vertical heterojunction of single-layer MoSe₂ over single-layer WSe₂ in parallel AbA CaC stacking, notation starts at the bottom, capitals mark anions, common in-plane lattice imposed, charge added by symmetric dual gating, carriers thermalized at 300 K, structure kept fixed
functional: r2SCAN+rVV10
remark: not checked against measurements
electronic free energy relative to AbA BcB stacking with 3×10¹³ holes per cm²: 0.78 meV per unit cell
electronic free energy relative to AbA BcB stacking with 1×10¹³ holes per cm²: 0.95 meV per unit cell
electronic free energy relative to AbA BcB stacking with 0.3×10¹³ holes per cm²: 1.02 meV per unit cell
electronic free energy relative to AbA BcB stacking with no carriers: 1.05 meV per unit cell
electronic free energy relative to AbA BcB stacking with 0.3×10¹³ electrons per cm²: 0.93 meV per unit cell
electronic free energy relative to AbA BcB stacking with 1×10¹³ electrons per cm²: 0.67 meV per unit cell

a bilayer of WSSe (Se-W-S from the bottom) on WSSe (S-W-Se from the bottom) midway between AbA BcB and AbA CaC stacking, sites lettered from the bottom, anions in capitals, doped by two symmetric gates, carriers at 300 K, atoms held fixed
functional: rev-vdW-DF2 with spin-orbit coupling
remark: not checked against measurements
electronic free energy relative to AbA BcB stacking with 3×10¹³ holes per cm²: 14.49 meV per unit cell
electronic free energy relative to AbA BcB stacking with 1×10¹³ holes per cm²: 14.52 meV per unit cell
electronic free energy relative to AbA BcB stacking with 0.3×10¹³ holes per cm²: 14.51 meV per unit cell
electronic free energy relative to AbA BcB stacking with no carriers: 14.51 meV per unit cell
electronic free energy relative to AbA BcB stacking with 0.3×10¹³ electrons per cm²: 14.50 meV per unit cell
electronic free energy relative to AbA BcB stacking with 1×10¹³ electrons per cm²: 14.47 meV per unit cell

parallel-aligned WSe₂ bilayer with the top layer shifted halfway from AbA BcB to AbA CaC stacking, sites labeled bottom to top, uppercase for anions, carriers induced equally by top and bottom gates, Fermi-Dirac occupations at 300 K, frozen geometry
functional: r2SCAN+rVV10
remark: not checked against measurements
electronic free energy relative to AbA BcB stacking with 3×10¹³ holes per cm²: 15.17 meV per unit cell
electronic free energy relative to AbA BcB stacking with 1×10¹³ holes per cm²: 14.72 meV per unit cell
electronic free energy relative to AbA BcB stacking with 0.3×10¹³ holes per cm²: 14.49 meV per unit cell
electronic free energy relative to AbA BcB stacking with no carriers: 14.38 meV per unit cell
electronic free energy relative to AbA BcB stacking with 0.3×10¹³ electrons per cm²: 14.39 meV per unit cell
electronic free energy relative to AbA BcB stacking with 1×10¹³ electrons per cm²: 14.38 meV per unit cell

parallel-aligned MoS₂ bilayer with the top layer shifted halfway from AbA BcB to AbA CaC stacking, sites labeled bottom to top, uppercase for anions, carriers induced equally by top and bottom gates, Fermi-Dirac occupations at 300 K, frozen geometry
functional: DFT-LDA
remark: not checked against measurements
electronic free energy relative to AbA BcB stacking with 3×10¹³ holes per cm²: 21.66 meV per unit cell
electronic free energy relative to AbA BcB stacking with 1×10¹³ holes per cm²: 20.36 meV per unit cell
electronic free energy relative to AbA BcB stacking with 0.3×10¹³ holes per cm²: 19.82 meV per unit cell
electronic free energy relative to AbA BcB stacking with no carriers: 19.57 meV per unit cell
electronic free energy relative to AbA BcB stacking with 0.3×10¹³ electrons per cm²: 19.59 meV per unit cell
electronic free energy relative to AbA BcB stacking with 1×10¹³ electrons per cm²: 19.62 meV per unit cell